First-principles data

1. Al2In10AsPSb10 (P1): MS2 (remark: doubtful: it includes the strain energy of another functional's geometry) In5AlPSb5–In5AlAsSb5 mixing energy (Cm endmembers as reference) -0.106 meV per atom